trigonal AsInPbCl6 (#149) was studied in r²SCAN, where its heat of formation equals -0.97 eV atom⁻¹. Within r²SCAN, tetragonal Pd8Hf (#139) is found to have a heat of formation of -0.46 eV atom⁻¹. Within MACE-MPA-0 (machine-learned potential), orthorhombic Ga3V2Ti (#65) is found to have a heat of formation of -0.30 eV atom⁻¹. Within GGA-PBEsol, orthorhombic SnHgAg2S4 (#40) is found to have a heat of formation of -0.23 eV atom⁻¹. Within HSE06+D3(BJ), trigonal Mo2TaS5Te (#156) (remark: doubtful: it includes the strain energy of another functional's geometry) is found to have a heat of formation of -0.95 eV atom⁻¹. Within PET-OMat-S (machine-learned potential), GeSi5 (P2/c) is found to have a heat of formation of 0.01 eV atom⁻¹. Within HSE, tetragonal AlScK2F4Cl4 (#139) is found to have a heat of formation of -2.90 eV atom⁻¹. Within GGA-PBEsol, Sc6CuTeSe (P-62m) is found to have a heat of formation of -0.73 eV atom⁻¹. tetragonal GaCuSb (#107) was studied in r2SCAN+SOC (remark: doubtful: it includes the strain energy of another functional's geometry), where its heat of formation equals 0.26 eV atom⁻¹. Within r2SCAN+SOC, Y4Ir7Si6 (Im-3m) is found to have a heat of formation of -1.08 eV atom⁻¹. Within HSE, orthorhombic Co2Ru2NbTa (#44) (remark: doubtful: it includes the strain energy of another functional's geometry) is found to have a heat of formation of 0.15 eV atom⁻¹. cubic AlPtMnTi (#216) was studied in GGA-PBEsol, where its heat of formation equals -0.73 eV atom⁻¹. Within r²SCAN, orthorhombic PdMoSi (#62) is found to have a heat of formation of -0.37 eV atom⁻¹. rhombohedral Al6NAs5 (#146) was studied in r²SCAN, where its heat of formation equals -0.66 eV atom⁻¹. monoclinic TiRu2HfN2 (#6) was studied in SCAN (remark: doubtful: it includes the strain energy of another functional's geometry), where its heat of formation equals -0.70 eV atom⁻¹. hexagonal niobium disulphide (NbS2) (#194) (started as P63/mmc) was studied in r²SCAN (remark: doubtful: it includes the strain energy of another functional's geometry), where its heat of formation equals -1.21 eV atom⁻¹. Experimentally, NbS2 (phase not stated) has a formation enthalpy of -356 kJ/mol (298.15 K).